Simulation summary

We ran r²SCAN with HSE06 band edges on a Mg antisite on the Ge site (Mg_Ge) in Mg2Ge3O8 in C2/m (at (0, 0, 0) on Wyckoff site 2a, growth optimized to form this defect) (remark: further charges may be stable) and found that its defect formation enthalpy with the Fermi energy at midgap is 2.16 eV.